Calculated properties

PBEsol predicts that a (001)-oriented film of Ba₂Sr₂Zn (thickness t ≈ 13 Å (ordered-cell indices), Eu substitution at the outermost Sr sites) has a magnetic moment of 3.04 μB per atom.

LDA gives a (001) film of Sr5Sn2 (about 8 Å thick, with In for the outermost Sn) a work function of 2.15 eV.

PET-MAD-S 1.6 (machine-learned potential) predicts that In₂Ga₅P₃Sb₄ [R3m, No. 160] has a formation energy of -0.29 eV per atom.

r²SCAN gives Cu_{Ti} in TiO₂-II (x_Cu = 25%) a lattice constant a of 4.515 Å, a lattice constant b of 5.455 Å, a lattice constant c of 4.885 Å, a mean distance from the doped site to its 6 nearest neighbours of 1.938 Å and a change in volume per atom of -1.903 %.